Q: What does HSE06 give for MgHfNi2 (#225)?
A: The B0 is 132 GPa.